Calculated properties

At the DFT-r2SCAN level, cubic Laves phase ytterbium dialuminide shows a bulk modulus of 71 GPa. Measurements on it find a bulk modulus of 46.7 GPa (290 K).
At the r2SCAN+U level, Ca2 Mo1 Nb1 O6 [C2/m] shows a bulk modulus of 175 GPa.
According to DFT-r2SCAN, Ga1 Pd2 Sn1 Sr1 [P4/nmm] has a bulk modulus of 83 GPa.
According to r2SCAN+rVV10, Mo1 S2 Te2 W1 [P$\bar{6}$m2] has a bulk modulus of 50 GPa.
According to DFT-r2SCAN, Mg3MnCo2 [Fd-3m] has a bulk modulus of 58 GPa.
According to r2SCAN+rVV10, C$_{12}$H$_{13}$CdCl$_2$N$_5$ [P$\bar{1}$] has a bulk modulus of 16 GPa.
According to DFT-r2SCAN, C1 Ge1 Ti1 V1 [P$\bar{6}$m2] has a bulk modulus of 176 GPa.
At the DFT-r2SCAN level, Nb1 Ni2 Zn3 [P4/mmm] shows a bulk modulus of 165 GPa.
According to r2SCAN+rVV10, C$_9$H$_{24}$Ga$_2$N$_2$ [P2/c] has a bulk modulus of 10 GPa.
According to DFT-r2SCAN, Sr2Rh12Sn7 [P-6] has a bulk modulus of 140 GPa.
According to DFT-r2SCAN, B1 K1 O8 S2 [P4/ncc] has a bulk modulus of 27 GPa.
At the DFT-r2SCAN level, Au2 Ga1 In1 Sr1 [I$\bar{4}$m2] shows a bulk modulus of 70 GPa.